Q: What does r2SCAN give for a (100) slab of HfNb2Si2 (P4/mbm, no. 127) (10.2 Å film)?
A: The average nearest-neighbor distance ⟨dNN⟩ is 2.557 Å, the slab thickness between the outermost nuclei is 8.770 Å and the min. internuclear distance is 2.424 Å.

Task: estimate the TM result for I at the Se position (site 5 of 5) in ZrPt3Se5Te3 (P3m1, no. 156) (1 in 15) (remark: doubtful: it includes the strain energy of another functional's geometry).
Answer: ΔE_sub 0.27 eV

Task: estimate the PBEsol result for Pb substituting for Al in Zn2AlNO2 (Cmc21) (1 in 6).
Answer: ΔE_sub 6.07 eV

Q: What does r²SCAN+SOC give for the (311) surface of Ag (Fm-3m) (15.9 Å film) (remark: doubtful)?
A: The vacuum work function is 4.17 eV.
Experimentally, Ag (Fm-3m) has a work function of 4.7 eV (photoelectric).

Task: estimate the r²SCAN+rVV10 result for the (11-20) surface of CrAlF6 (R-3) (7.4 Å film) (remark: doubtful: it includes the strain energy of another functional's geometry).
Answer: surface energy σ 1.18 J/m²

Task: estimate the r2SCAN result for VCr2Mn (I4/mmm).
Answer: average DOS within approximately ±0.4 eV of the Fermi level 0.640 states/eV per atom

Task: estimate the SevenNet-0 (machine-learned potential) result for Ag2ZnSiS2Te2 (Fmm2, no. 42).
Answer: V/N 25.7 A^3/atom

Task: estimate the rev-vdW-DF2 result for W3SiO8 (C222, no. 21) (remark: doubtful: it includes the strain energy of another functional's geometry).
Answer: enthalpy of mixing ΔH_mix from the I41/amd end members WO2 and SiO2 77.55 meV atom⁻¹

Task: estimate the PBEsol result for SrCaSb2O2Se3 (Cm, no. 8).
Answer: onset energy of strong light absorption (abs. coeff. 10/μm) 1.375 eV, optical reflectance for 589 nm light 46.07 %, refractive index at 589 nm 3.996, imaginary refractive index (589 nm) 2.163, refractive index at 193 nm 1.750 and imaginary refractive index (193 nm) 1.740

Q: What does rVV10 give for ZrTi2Sn2S10 (C2/m, no. 12) (remark: without LO-TO splitting)?
A: The top zone-centre optical mode is 374 cm⁻¹.

Q: What does r2SCAN give for V4Pt5Pd (P4/mmm, no. 123)?
A: The formation energy per atom is -0.56 eV per atom.

Q: What does TM give for a (110) slab of RhNi2Al3 (P4/mmm, no. 123) (12.3 Å film)?
A: The vacuum work function is 4.86 eV.

Q: What does SevenNet-0 (machine-learned potential) give for CuAgIrBr6 (R3) (remark: doubtful: it includes the strain energy of another functional's geometry)?
A: The enthalpy of mixing ΔH_mix from the R-3 end members Ag2IrBr6 and Cu2IrBr6 is 3.062 meV atom⁻¹.

Task: estimate the LDA result for a (11-20) slab of Cd4HgSe5 (R3m, no. 160) (4.3 Å film).
Answer: EA 4.07 eV

Task: estimate the HSE06+D3 result for Sb at the S position in SO3 (P21/c, no. 14) (25% Sb) (remark: doubtful).
Answer: calculated widest DOS gap near the Fermi level EF 2.468 eV

Task: estimate the PBEsol result for a neutral missing Hf atom (3-fold site) in Cr2Hf2C3 (R3m, no. 160) (28-atom cell) (remark: doubtful).
Answer: average outward breathing displacement of the defect's nearest neighbours 0.014 Å and maximum host-atom displacement 0.064 Å

Q: What does r²SCAN+D3(BJ) give for Pt at the Ge position in orthorhombic CuGeO3 (1 in 8) (remark: not the ground state; doubtful)?
A: The ΔE_sub is 6.81 eV.

Q: What does r2SCAN give for the (100) surface of BaSrRhO3 (C2/m) (6.5 Å film)?
A: The surface energy σ is 0.63 J/m².

Q: What does PBEsol give for the (010) surface of Ag2MnCr2S6 (C2/m) (5.1 Å film)?
A: The vacuum work function is 5.11 eV.

Task: estimate the MVS result for a neutral N vacancy in Ca3TlN (Pm-3m) (40-atom cell).
Answer: average DOS within approximately ±0.4 eV of the Fermi level 0.602 states/eV per atom

Q: What does PBEsol give for a (10-10) slab of AgMnSe2 (P-3m1, no. 164) (13.0 Å film)?
A: The surface energy σ is 0.47 J/m².

Task: estimate the optB86b-vdW result for ZrNiSi (I4/mmm, no. 139).
Answer: calculated bandgap 0.00 eV

Q: What does LDA give for a neutral missing As atom in Hg3As2Cl2 (P-1, no. 2) (35-atom cell, from the pure elements) (remark: doubtful: it includes the strain energy of another functional's geometry)?
A: The formation energy E_f is 1.14 eV.

Task: estimate the HSE06+D3(BJ) result for GeSbSe3 (R-3, no. 148).
Answer: conduction-band effective mass 0.11 mₑ